Relaxed structures from a DFT study of La on Zn's site in MgZnSe2 (P-4m2)

They can include metastable forms and reference structures, such as a clean host or a free molecule. Learned potentials proposed many of the starting structures, and made any amorphous part.

A periodic cell (LaMg12Se24Zn11, charge +1), relaxed in r2SCAN+rVV10 with forces of up to 0.11 eV/Å left:
48
Lattice="-4.0806 -8.1612 -5.8158 4.0806 -8.1612 5.8158 -8.1612 4.0806 5.8158" pbc="T T T"
Zn -6.156 -6.166 -2.927
Se -6.067 -4.127 -1.586
Se -2.055 -12.329 -1.496
Se -6.146 -8.147 -1.484
Se -2.046 -3.747 -1.252
Se -2.063 -8.508 -1.209
Mg -8.134 -4.187 -0.155
Mg 0.077 -8.268 0.15
Mg -4.201 -8.208 0.139
Mg -4.187 -4.017 0.106
Mg 0.068 -3.951 0.147
Se -7.753 -2.04 1.158
Se -0.01 -14.306 1.518
Se -8.186 -6.103 1.518
Se -4.091 -6.1 1.537
Se 0.009 -6.105 1.468
Se -4.117 -10.266 1.583
Se 0.034 -10.307 1.593
Se -3.979 -1.978 1.569
Se 0.059 -1.944 1.635
Zn -6.168 -10.228 2.907
Zn -2.051 -10.216 2.906
Zn -6.145 -6.12 2.891
Zn -2.015 -6.086 2.861
Zn -5.982 -2.016 2.907
Zn -10.157 -6.246 2.96
Zn -1.985 -2.033 2.981
La -9.84 -2.059 3.09
Se -1.978 -8.132 4.199
Se -6.164 -12.269 4.276
Se -6.15 -8.165 4.259
Se 2.037 -8.093 4.292
Se -6.192 -4.059 4.262
Se -2.052 -4.093 4.297
Se -6.198 0.006 4.277
Mg -4.035 -8.063 5.643
Mg -8.164 -8.183 5.796
Mg -0.009 -8.154 5.8
Mg 4.064 -8.179 5.8
Mg -4.119 -4.077 5.779
Mg -0.025 -4.098 5.829
Mg -4.139 0.004 5.804
Se -4.108 -6.134 7.302
Se -0.026 -6.139 7.339
Se -4.096 -2.043 7.304
Zn -2.072 -6.125 8.684
Zn -6.094 -6.006 8.73
Zn -6.116 -2.038 8.683

A periodic cell (LaMg24Se48Zn23, charge +1), relaxed in r2SCAN+rVV10:
96
Lattice="0 8.1612 11.6317 8.1612 -12.2419 0 8.1612 12.2419 0" pbc="T T T"
Mg 4.094 -4.085 0.018
Mg 8.172 -4.066 0.016
Mg 12.257 -4.068 0.013
Mg 8.21 -0.011 0.025
Mg 12.255 -0.008 0.031
Mg 12.258 4.087 0.005
Mg 8.177 8.149 0.017
Se 4.463 2.057 1.246
Se 8.033 -10.193 1.437
Se 8.176 -6.107 1.549
Se 8.287 2.05 1.505
Se 12.264 2.046 1.524
Se 4.096 6.12 1.541
Se 8.176 6.109 1.533
Se 12.264 6.115 1.533
Se 4.084 -2.038 1.555
Se 8.172 -2.035 1.551
Se 12.263 -2.039 1.551
Se 8.184 10.183 1.559
Zn 6.127 -6.111 2.926
Zn 10.216 -5.925 2.89
Zn 6.139 -2.045 2.926
Zn 10.218 -1.977 2.921
Zn 6.317 2.048 2.9
Zn 10.272 2.044 2.93
Zn 6.146 6.125 2.918
Zn 10.222 6.056 2.895
Zn 10.213 10.011 2.92
Zn 6.133 10.192 2.931
La 2.253 2.037 3.038
Zn 14.224 2.044 2.959
Se 6.133 -4.078 4.309
Se 10.219 -3.973 4.331
Se 6.101 0.022 4.286
Se 10.214 0.029 4.317
Se 6.107 4.067 4.287
Se 10.223 4.06 4.304
Se 14.306 4.09 4.312
Se 10.224 8.043 4.325
Se 6.139 8.152 4.308
Se 6.145 12.24 4.314
Se 2.065 4.454 4.539
Se 10.22 11.874 4.56
Mg 8.166 -4.053 5.843
Mg 8.159 0.009 5.824
Mg 12.254 0.007 5.842
Mg 8.174 4.064 5.806
Mg 12.252 4.083 5.833
Mg 8.176 8.124 5.833
Mg 12.264 8.129 5.844
Mg 4.108 8.184 5.846
Mg 16.265 4.172 5.928
Mg 8.096 12.17 5.946
Mg 4.177 -0.09 5.964
Mg 4.178 4.179 5.956
Se 4.085 2.047 7.333
Se 8.165 2.043 7.35
Se 8.205 6.084 7.345
Se 8.209 14.3 7.324
Se 8.152 -6.051 7.425
Se 8.17 -2.019 7.37
Se 12.264 2.051 7.36
Se 12.264 6.103 7.37
Se 4.131 6.196 7.44
Se 8.177 10.126 7.403
Se 12.283 10.12 7.425
Se 4.104 10.216 7.377
Zn 10.215 -2.032 8.735
Zn 6.134 2.051 8.734
Zn 10.21 2.054 8.723
Zn 10.227 6.107 8.748
Zn 6.161 14.325 8.704
Zn 10.224 14.286 8.749
Zn 6.16 -2.061 8.779
Zn 2.054 6.131 8.764
Zn 6.204 6.109 8.752
Zn 14.269 6.133 8.776
Zn 6.136 10.182 8.755
Zn 10.222 10.171 8.767
Se 6.212 12.276 10.049
Se 6.117 0.013 10.099
Se 10.217 0.012 10.115
Se 2.056 4.081 10.125
Se 6.133 4.072 10.127
Se 10.214 4.072 10.13
Se 14.303 4.083 10.13
Se 6.211 8.136 10.109
Se 10.232 8.135 10.133
Se 2.058 8.179 10.141
Se 10.235 12.24 10.101
Se 14.286 8.155 10.153
Mg 4.159 8.065 11.543
Mg 4.167 12.352 11.508
Mg 8.15 0.063 11.593
Mg 8.201 12.254 11.621
Mg 8.164 20.344 11.623

A periodic cell (LaMg12Se24Zn11, atomic moments summing to 0.4 μB), relaxed in r2SCAN+rVV10:
48
Lattice="-4.0806 -8.1612 -5.8158 4.0806 -8.1612 5.8158 -8.1612 4.0806 5.8158" pbc="T T T"
Zn -6.334 -6.102 -2.912
La -2.525 -6.377 -2.789
Se -2.136 -12.322 -1.648
Se -6.04 -8.143 -1.563
Se -6.12 -4.093 -1.528
Se -1.962 -3.869 -1.418
Se -1.972 -8.681 -1.219
Mg -4.079 -12.232 0.004
Mg -8.081 -8.155 -0.022
Mg -4.046 -4.176 -0.01
Mg -8.141 -4.042 0.022
Mg -4.073 -8.103 0.094
Se -0.551 -14.265 1.131
Se -8.088 -6.121 1.509
Se -0.046 -6.105 1.478
Se -4.042 -2.081 1.511
Se 0.04 -1.931 1.528
Se -0.013 -10.297 1.559
Se -4.127 -10.207 1.554
Se -4.084 -6.103 1.645
Se -8.075 -2.021 1.563
Zn -10.142 -6.254 2.816
Zn -6.154 -10.219 2.925
Zn -2.075 -10.216 2.911
Zn -2.019 -6.12 2.95
Zn -6.038 -2.008 2.918
Zn -2.017 -2.039 2.887
Zn -6.107 -6.101 2.987
Se 1.929 -8.164 4.178
Se -6.125 -12.245 4.315
Se -6.129 -8.18 4.314
Se -2.04 -8.178 4.279
Se -2.012 -4.059 4.279
Se -6.109 -4.043 4.323
Se -6.074 0.018 4.32
Mg -8.27 -8.069 5.652
Mg -4.061 -8.181 5.818
Mg -0.02 -8.189 5.823
Mg -4.043 -4.073 5.796
Mg -8.06 -4.143 5.928
Mg -8.091 0.07 5.864
Se -4.108 -6.113 7.303
Se -0.163 -6.129 7.321
Se -4.074 -2.036 7.317
Zn -6.15 -2.08 8.635
Zn -6.126 -6.096 8.673
Zn -2.132 -6.124 8.74
Mg -4.192 -4.133 11.453

A periodic cell (LaMg12Se24Zn11, atomic moments summing to 0.4 μB), relaxed in r2SCAN+rVV10 with forces of up to 0.33 eV/Å left:
48
Lattice="-4.0806 -8.1612 -5.8158 4.0806 -8.1612 5.8158 -8.1612 4.0806 5.8158" pbc="T T T"
Zn -6.156 -6.135 -2.985
Se -6.07 -4.11 -1.63
Se -2.028 -12.358 -1.509
Se -6.133 -8.127 -1.525
Se -2.037 -3.972 -1.522
Se -2.103 -8.682 -1.161
Mg -8.142 -4.074 -0.193
Mg -8.184 -8.06 -0.014
Mg -12.193 -4.09 0.003
Mg -4.091 -4.025 -0.032
Mg -4.204 -8.175 0.12
Mg 0.024 -8.165 0.105
Se -7.525 -1.947 1.045
Se -0.038 -14.305 1.504
Se 0.044 -10.239 1.535
Se -4.081 -6.055 1.512
Se 0.047 -6.08 1.522
Se -8.183 -5.994 1.518
Se 0.066 -2.066 1.51
Se -3.886 -2.004 1.499
Se -4.126 -10.24 1.575
Zn -2 -6.033 2.845
Zn -6.174 -10.197 2.887
Zn -2.029 -10.196 2.862
Zn -10.197 -6.305 2.904
Zn -6.127 -6.058 2.884
La -9.621 -2.485 2.893
Zn -1.92 -2.014 2.928
Zn -5.879 -1.935 2.867
Se -1.955 -8.092 4.137
Se -6.154 -12.253 4.206
Se -6.144 -8.124 4.235
Se -6.205 -3.984 4.225
Se -6.115 0.072 4.241
Se 2.093 -8.161 4.286
Se -2.047 -4.048 4.287
Mg -4.009 -8.005 5.603
Mg -8.151 -8.18 5.816
Mg 0.014 -8.162 5.75
Mg -0.004 -4.069 5.803
Mg -4.131 -4.004 5.753
Mg -8.159 -0.01 5.771
Se -4.12 -6.074 7.25
Se -0.026 -6.136 7.276
Se -4.1 -1.973 7.282
Zn -2.071 -6.099 8.607
Zn -6.105 -6.072 8.713
Zn -6.089 -2.086 8.719

A periodic cell (LaMg12Se24Zn11, atomic moments summing to 0.5 μB), relaxed in r2SCAN+rVV10 with forces of up to 0.16 eV/Å left:
48
Lattice="-4.0806 -8.1612 -5.8158 4.0806 -8.1612 5.8158 -8.1612 4.0806 5.8158" pbc="T T T"
Zn -6.304 -6.141 -2.905
Se -2.086 -12.298 -1.573
Se -6.103 -8.145 -1.487
Se -6.091 -4.107 -1.541
Se -2.032 -8.513 -1.271
Se -2.036 -3.772 -1.323
Mg -8.15 -4.086 -0.069
Mg -8.149 -8.14 0.017
Mg -4.13 -8.2 0.115
Mg -4.133 -4.008 0.089
Mg 0.046 -4.003 0.09
Se -0.39 -14.284 1.319
Se -7.757 -2.019 1.335
Se -0.005 -10.285 1.541
Se -8.135 -6.084 1.52
Se -4.069 -6.095 1.534
Se 0.003 -6.112 1.485
Se -4.11 -10.258 1.574
Se -3.965 -1.978 1.579
Se 0.053 -1.954 1.563
Zn -6.158 -10.224 2.912
Zn -2.051 -10.222 2.91
Zn 2.016 -10.109 2.882
Zn -10.16 -6.22 2.889
Zn -6.106 -6.103 2.912
Zn -2.01 -6.1 2.882
La -10.202 -2.099 2.867
Zn -5.949 -2.001 2.972
Zn -1.96 -2.022 2.953
Se -2.007 -8.147 4.221
Se 1.994 -8.114 4.243
Se -6.144 -12.258 4.278
Se -6.127 -8.162 4.26
Se -6.112 -4.073 4.304
Se -2.027 -4.083 4.283
Se -6.125 0.031 4.338
Mg -8.204 -8.146 5.716
Mg -4.044 -8.13 5.719
Mg -0.014 -8.157 5.806
Mg -4.06 -4.092 5.81
Mg -0.004 -4.098 5.819
Mg -8.089 -4.142 5.905
Se -4.133 -6.146 7.314
Se -0.138 -6.134 7.331
Se -4.085 -2.043 7.315
Zn -2.128 -6.133 8.722
Zn -6.124 -2.045 8.678
Mg -4.128 -4.102 11.547

A periodic cell (LaMg12Se24Zn11, charge +1), relaxed in HSE06 with forces of up to 0.20 eV/Å left:
48
Lattice="-4.0806 -8.1612 -5.8158 4.0806 -8.1612 5.8158 -8.1612 4.0806 5.8158" pbc="T T T"
Zn -6.252 -6.147 -2.924
La -2.037 -6.135 -2.897
Se -2.106 -12.289 -1.572
Se -6.052 -4.119 -1.565
Se -6.103 -8.136 -1.497
Se -2.034 -8.44 -1.281
Se -2.026 -3.81 -1.3
Mg -8.1 -4.146 -0.098
Mg -8.155 -8.151 0.008
Mg -4.154 -8.218 0.125
Mg -4.145 -4.011 0.11
Mg 0.078 -3.996 0.113
Se -0.266 -14.29 1.312
Se -7.874 -2.036 1.323
Se 0.007 -10.296 1.542
Se -8.146 -6.099 1.525
Se -4.075 -6.108 1.52
Se -0.008 -6.114 1.47
Se -4.111 -10.265 1.579
Se -4.012 -1.971 1.574
Se 0.037 -1.946 1.574
Zn -6.153 -10.222 2.928
Zn -2.047 -10.216 2.903
Zn -10.169 -6.206 2.893
Zn -6.106 -6.117 2.911
Zn -2.018 -6.094 2.879
Zn -5.998 -2.014 2.965
Zn -1.992 -2.024 2.957
Se -2.001 -8.146 4.221
Se 1.977 -8.123 4.236
Se -6.131 -12.251 4.318
Se -6.12 -8.164 4.288
Se -6.125 -4.074 4.294
Se -2.045 -4.08 4.285
Se -6.133 0.021 4.319
Mg -8.22 -8.12 5.692
Mg -4.024 -8.094 5.711
Mg -0.02 -8.148 5.807
Mg -4.074 -4.08 5.81
Mg -0.024 -4.089 5.816
Mg -8.072 -4.151 5.917
Se -4.111 -6.134 7.324
Se -0.094 -6.124 7.332
Se -4.077 -2.04 7.321
Zn -2.095 -6.117 8.731
Zn -6.133 -6.043 8.694
Zn -6.128 -2.042 8.662
Mg -4.153 -4.139 11.522

A periodic cell (LaMg12Se24Zn11, net moment 1 μB), relaxed in HSE06 with forces of up to 0.11 eV/Å left:
48
Lattice="-4.0806 -8.1612 -5.8158 4.0806 -8.1612 5.8158 -8.1612 4.0806 5.8158" pbc="T T T"
Zn -6.223 -6.222 -2.921
Se -6.05 -4.142 -1.608
Se -1.922 -12.222 -1.492
Se -1.967 -8.15 -1.523
Se -6.103 -8.18 -1.448
Se -2.043 -3.526 -1.101
Mg -8.111 -4.198 -0.151
Mg -3.991 -12.289 -0.016
Mg -4.012 -8.171 -0.008
Mg -0.027 -0.059 -0.038
Mg -4.205 -3.972 0.133
Mg 0.071 -3.999 0.193
Se -7.621 -2.159 1.248
Se -0.219 -14.346 1.418
Se -4.042 -10.238 1.474
Se 0.015 -10.246 1.51
Se -8.142 -6.147 1.459
Se -4.005 -6.101 1.472
Se 0.045 -6.139 1.513
Se -3.952 -1.963 1.641
Se 0.114 -1.961 1.641
Zn -6.108 -10.258 2.801
Zn -6.076 -6.127 2.784
La -9.956 -1.498 2.754
Zn -2.031 -10.213 2.889
Zn 1.99 -9.998 2.915
Zn -1.99 -6.13 2.897
Zn -10.082 -6.115 2.971
Zn -5.928 -2.093 3.027
Zn -1.923 -2.052 2.992
Se -6.101 -8.184 4.091
Se -6.143 -12.254 4.267
Se -2.039 -8.168 4.261
Se 2.007 -8.023 4.301
Se -6.067 -4.174 4.305
Se -1.98 -4.127 4.32
Se -6.18 -0.027 4.337
Mg -4.16 -8.254 5.701
Mg -7.966 -8.225 5.802
Mg -0.033 -8.171 5.829
Mg -4.033 -4.231 5.827
Mg -8.112 -4.115 5.826
Mg -4.093 -0.069 5.82
Se -0.089 -6.14 7.348
Se -4.085 -2.141 7.277
Se -4.145 -6.281 7.366
Zn -2.102 -6.157 8.732
Zn -6.074 -1.956 8.714

A periodic cell (LaMg12Se24Zn11, charge -1), relaxed in HSE06:
48
Lattice="-4.0806 -8.1612 -5.8158 4.0806 -8.1612 5.8158 -8.1612 4.0806 5.8158" pbc="T T T"
Zn -6.167 -6.156 -2.948
La -1.944 -6.056 -2.762
Se -2.012 -12.252 -1.564
Se -6.006 -4.126 -1.565
Se -6.028 -8.166 -1.538
Se -2.086 -8.522 -1.349
Se -2.123 -3.647 -1.264
Mg -8.095 -4.163 -0.132
Mg -4.024 -12.237 -0.02
Mg -8.045 -8.153 0.007
Mg -4.112 -8.225 0.107
Mg -4.169 -3.887 0.229
Se -7.907 -2.081 1.229
Se -0.218 -14.31 1.26
Se 0.012 -10.145 1.435
Se -8.076 -6.105 1.519
Se -3.994 -6.108 1.496
Se 0.033 -2.121 1.458
Se -4.061 -10.261 1.585
Se 0.037 -6.112 1.603
Se -4.191 -1.938 1.754
Zn -10.186 -6.232 2.786
Zn -2.04 -2.039 2.803
Zn -6.115 -10.233 2.932
Zn -1.965 -10.215 2.898
Zn -6.033 -6.14 2.901
Zn -1.985 -6.09 2.957
Zn -7.173 -2.034 3.781
Se -6.116 -12.264 4.279
Se -6.082 -8.183 4.269
Se -1.938 -8.166 4.269
Se 2.026 -8.123 4.268
Se -5.965 -4.211 4.34
Se -1.981 -4.041 4.309
Se -5.959 0.128 4.348
Mg -8.15 -8.093 5.73
Mg -3.997 -8.144 5.713
Mg -8.083 -3.927 5.714
Mg -8.083 -0.142 5.711
Mg -8.18 3.953 5.731
Mg 0.049 -8.264 5.894
Mg -3.989 -4.121 5.85
Se -4.066 -6.184 7.344
Se -0.014 -6.118 7.289
Se -4.036 -2.048 7.326
Zn -6.156 -5.986 8.64
Zn -2.015 -6.128 8.704
Zn -6.072 -2.035 8.727

A periodic cell (LaMg12Se24Zn11, net moment 1 μB), relaxed in HSE06 with forces of up to 0.16 eV/Å left:
48
Lattice="-4.0806 -8.1612 -5.8158 4.0806 -8.1612 5.8158 -8.1612 4.0806 5.8158" pbc="T T T"
Zn -6.35 -6.048 -2.835
Se -2.085 -12.324 -1.587
Se -6.077 -8.123 -1.507
Se -2.048 -4.002 -1.497
Se -6.226 -4.06 -1.426
Se -2.022 -8.653 -1.14
Mg -8.124 -8.087 0.015
Mg -4.116 -4.035 0.008
Mg -0.003 -3.992 0.01
Mg -8.357 -3.976 0.054
Mg -4.156 -8.213 0.155
Se -0.456 -14.185 1.338
Se -7.786 -1.923 1.417
Se -8.11 -6.058 1.544
Se -4.054 -6.088 1.52
Se 0.011 -6.081 1.458
Se -3.949 -2.016 1.536
Se 0.053 -1.941 1.522
Se -4.114 -10.271 1.583
Se 0 -10.263 1.584
La -10.271 -2.466 2.787
Zn -6.173 -10.211 2.896
Zn -2.062 -10.234 2.941
Zn 2.033 -10.158 2.925
Zn -10.159 -6.254 2.853
Zn -6.076 -6.098 2.928
Zn -1.994 -6.093 2.874
Zn -1.944 -2.017 2.929
Zn -5.911 -1.959 2.974
Se -6.158 -12.278 4.173
Se -1.983 -8.133 4.23
Se -6.117 -8.167 4.291
Se 2.072 -8.15 4.281
Se -2.006 -4.069 4.282
Se -6.095 -4.046 4.301
Se -6.1 0.061 4.345
Mg -8.217 -8.073 5.716
Mg -4.016 -8.096 5.724
Mg -8.083 -12.157 5.78
Mg 0.032 -8.173 5.792
Mg -4.039 -4.051 5.799
Mg 0.011 -4.102 5.821
Mg -8.035 -4.138 5.939
Se -0.117 -6.154 7.306
Se -4.154 -6.107 7.28
Se -4.089 -2 7.288
Zn -2.142 -6.155 8.655
Zn -6.122 -2.091 8.674

A periodic cell (LaMg12Se24Zn11, charge +1), relaxed in DD-RSH-CAM:
48
Lattice="-4.0806 -8.1612 -5.8158 4.0806 -8.1612 5.8158 -8.1612 4.0806 5.8158" pbc="T T T"
Zn -6.255 -6.147 -2.921
La -2.038 -6.132 -2.892
Se -2.107 -12.289 -1.554
Se -6.103 -8.137 -1.481
Se -6.051 -4.117 -1.549
Se -2.035 -8.447 -1.262
Se -2.026 -3.803 -1.281
Mg -8.1 -4.148 -0.099
Mg -8.155 -8.152 0.008
Mg -4.155 -8.217 0.126
Mg -4.145 -4.013 0.11
Mg 0.08 -3.998 0.113
Se -0.277 -14.289 1.292
Se -7.866 -2.036 1.303
Se 0.006 -10.294 1.526
Se -8.145 -6.101 1.509
Se -4.075 -6.109 1.507
Se -0.007 -6.115 1.457
Se -4.11 -10.265 1.563
Se -4.014 -1.971 1.556
Se 0.035 -1.948 1.559
Zn -6.154 -10.222 2.927
Zn -2.047 -10.216 2.903
Zn -10.17 -6.208 2.893
Zn -6.106 -6.117 2.911
Zn -2.019 -6.094 2.881
Zn -5.996 -2.013 2.966
Zn -1.995 -2.024 2.957
Se -2.001 -8.147 4.236
Se -6.13 -12.251 4.331
Se -6.12 -8.164 4.301
Se 1.978 -8.123 4.254
Se -6.124 -4.075 4.309
Se -2.046 -4.081 4.3
Se -6.131 0.022 4.334
Mg -8.219 -8.118 5.691
Mg -4.024 -8.092 5.709
Mg -0.021 -8.147 5.806
Mg -4.074 -4.08 5.809
Mg -0.027 -4.089 5.816
Mg -8.072 -4.15 5.917
Se -4.109 -6.133 7.308
Se -0.092 -6.124 7.314
Se -4.077 -2.04 7.305
Zn -2.093 -6.116 8.73
Zn -6.132 -6.041 8.694
Zn -6.128 -2.042 8.663
Mg -4.152 -4.141 11.522

A periodic cell (LaMg12Se24Zn11, net moment 1 μB), relaxed in DD-RSH-CAM with forces of up to 0.12 eV/Å left:
48
Lattice="-4.0806 -8.1612 -5.8158 4.0806 -8.1612 5.8158 -8.1612 4.0806 5.8158" pbc="T T T"
Zn -6.218 -6.223 -2.921
Se -6.049 -4.143 -1.593
Se -1.923 -12.219 -1.477
Se -1.971 -8.144 -1.516
Se -6.103 -8.181 -1.434
Se -2.039 -3.53 -1.097
Mg -8.111 -4.196 -0.148
Mg -3.989 -12.287 -0.016
Mg -4.01 -8.169 -0.009
Mg -0.026 -0.059 -0.035
Mg -4.197 -3.974 0.128
Mg 0.07 -4.001 0.19
Se -7.632 -2.156 1.242
Se -0.21 -14.348 1.41
Se -8.142 -6.148 1.445
Se -4.041 -10.235 1.459
Se 0.016 -10.244 1.493
Se -4.007 -6.101 1.459
Se 0.045 -6.139 1.499
Se -3.952 -1.963 1.623
Se 0.114 -1.964 1.625
Zn -6.108 -10.26 2.801
Zn -6.077 -6.128 2.788
La -9.96 -1.505 2.76
Zn -2.03 -10.216 2.887
Zn 1.99 -9.992 2.914
Zn -1.989 -6.13 2.896
Zn -10.083 -6.112 2.971
Zn -5.928 -2.092 3.025
Zn -1.923 -2.053 2.991
Se -6.101 -8.187 4.11
Se -6.143 -12.255 4.282
Se -2.037 -8.17 4.272
Se 2.007 -8.021 4.319
Se -6.069 -4.173 4.32
Se -1.981 -4.128 4.335
Se -6.179 -0.027 4.351
Mg -4.154 -8.254 5.7
Mg -7.97 -8.228 5.806
Mg -0.034 -8.168 5.83
Mg -4.034 -4.231 5.827
Mg -8.118 -4.113 5.822
Mg -4.093 -0.069 5.821
Se -0.087 -6.137 7.335
Se -4.086 -2.142 7.262
Se -4.146 -6.282 7.351
Zn -2.102 -6.158 8.732
Zn -6.075 -1.955 8.716

A periodic cell (LaMg12Se24Zn11, charge -1), relaxed in DD-RSH-CAM with forces of up to 0.12 eV/Å left:
48
Lattice="-4.0806 -8.1612 -5.8158 4.0806 -8.1612 5.8158 -8.1612 4.0806 5.8158" pbc="T T T"
Zn -6.155 -6.153 -2.96
La -1.94 -6.069 -2.725
Se -6.011 -4.125 -1.563
Se -2.006 -12.253 -1.55
Se -6.023 -8.157 -1.526
Se -2.086 -8.548 -1.326
Se -2.137 -3.65 -1.249
Mg -8.097 -4.172 -0.139
Mg -4.018 -12.23 -0.026
Mg -8.039 -8.149 0.009
Mg -4.115 -8.234 0.11
Mg -4.184 -3.89 0.222
Se -7.951 -2.086 1.203
Se -0.175 -14.3 1.27
Se 0.015 -10.14 1.42
Se 0.014 -2.122 1.441
Se -8.076 -6.102 1.514
Se -3.99 -6.11 1.473
Se -4.064 -10.265 1.583
Se 0.042 -6.108 1.603
Se -4.203 -1.946 1.737
Zn -10.199 -6.243 2.777
Zn -2.051 -2.039 2.815
Zn -6.119 -10.235 2.94
Zn -1.961 -10.209 2.896
Zn -6.026 -6.131 2.897
Zn -1.986 -6.093 2.954
Zn -7.136 -2.03 3.726
Se -6.121 -12.269 4.29
Se -6.082 -8.177 4.276
Se -1.947 -8.163 4.282
Se 2.02 -8.124 4.29
Se -1.975 -4.046 4.317
Se -5.963 -4.206 4.356
Se -5.96 0.129 4.37
Mg -8.143 -8.091 5.736
Mg -4.004 -8.139 5.714
Mg -8.082 -3.908 5.71
Mg -8.091 -0.156 5.703
Mg -8.182 3.967 5.741
Mg -3.979 -4.119 5.85
Mg 0.035 -8.26 5.894
Se -4.062 -6.181 7.337
Se -0.006 -6.111 7.268
Se -4.038 -2.047 7.315
Zn -6.157 -5.986 8.642
Zn -2.006 -6.135 8.701
Zn -6.069 -2.037 8.736

A periodic cell (LaMg12Se24Zn11, net moment 1 μB), relaxed in DD-RSH-CAM with forces of up to 0.15 eV/Å left:
48
Lattice="-4.0806 -8.1612 -5.8158 4.0806 -8.1612 5.8158 -8.1612 4.0806 5.8158" pbc="T T T"
La -2.213 -6.537 -3.004
Zn -6.35 -6.053 -2.84
Se -2.089 -12.323 -1.586
Se -6.057 -8.124 -1.5
Se -2.016 -4.008 -1.477
Se -6.206 -4.065 -1.417
Se -2.017 -8.644 -1.139
Mg -8.102 -8.099 0.01
Mg -4.087 -4.041 -0.004
Mg -8.307 -3.982 0.082
Mg -4.14 -8.216 0.159
Se -0.493 -14.201 1.273
Se 0.005 -6.084 1.444
Se -7.854 -1.922 1.444
Se -8.095 -6.079 1.529
Se -4.049 -6.087 1.504
Se -3.963 -2.016 1.513
Se 0.054 -1.942 1.503
Se -4.114 -10.274 1.579
Se 0.005 -10.259 1.569
Zn -10.149 -6.247 2.845
Zn -6.168 -10.207 2.913
Zn -2.055 -10.231 2.942
Zn -6.067 -6.095 2.93
Zn -1.996 -6.096 2.88
Zn -1.952 -2.014 2.919
Zn -5.938 -1.961 2.96
Se -6.141 -12.257 4.233
Se -6.112 -8.157 4.309
Se 2.041 -8.167 4.266
Se -1.997 -8.134 4.254
Se -2.006 -4.062 4.288
Se -6.087 -4.044 4.314
Se -6.077 0.062 4.356
Mg -8.13 -12.188 5.747
Mg -8.218 -8.065 5.706
Mg 0.022 -8.164 5.794
Mg -4.025 -8.096 5.754
Mg 0.01 -4.095 5.816
Mg -4.033 -4.044 5.795
Mg -8.141 0.084 5.822
Mg -8.035 -4.133 5.927
Se -4.131 -6.088 7.275
Se -0.125 -6.141 7.299
Se -4.08 -2.003 7.284
Zn -6.114 -6.104 8.731
Zn -2.132 -6.13 8.687
Zn -6.127 -2.091 8.665
